Formula & System & Theory & Wavenumber of the lowest-lying optical phonon at the Brillouin zone centre (negative if imaginary) [cm^-1] \\
\hline
ZnPbCl6 & sheet & CHGNet 0.3.0 (machine-learned potential) & 55.66 \\